Computed values

Formula & Space group & Case & Method & Result \\
\hline
CaZnSi & P63/mmc & - & DFT-r2SCAN & volume 21 Å3/atom \\
HfNbMn2 (110) surface & Fm-3m & 6.5 Å film & DFT-r2SCAN & net magnetic moment μ 0.8 μB/atom \\
CsAuSe3 (110) surface & C2/c & 11.0 Å film & DFT-PBEsol & surface energy per unit area 0.2 J/m² \\
VRh5 & - & (010) film, about 11 Å thick, with Pd for the outermost Rh & optB88-vdW & electronic density of states near the Fermi level (within about 0.2 eV) 1.059 states/eV per atom \\
MoSTe & P-6m2 & Sb(Te), 1 in 8 & r2SCAN+D3(BJ) & lattice constant a 3.308 Å; lattice constant c 13.37 Å; average of the 3 shortest interatomic distances from the doping site 2.761 Å; change in cell volume per atom -0.889 % \\
YCo4Sn2Ge4 (001) surface & I-42m & 8.3 Å film & DFT (LDA) & electronic density of states near the Fermi level (within about 0.2 eV) 0.611 states/eV per atom \\
thortveitite-type scandium digermanate & - & Pb(Sc), 1 in 6 & revPBE0 & computed widest gap in the density of states around E_F 3.528 eV; computed HOMO-LUMO gap 1.817 eV; net spin magnetisation per cell 1 μ_B; maximum local spin moment 0.222 μ_B \\
alpha-calcium dihydride & - & neutral He(i), 24-atom cell & TPSS & computed widest gap in the density of states around E_F 3.304 eV; computed HOMO-LUMO gap 3.304 eV \\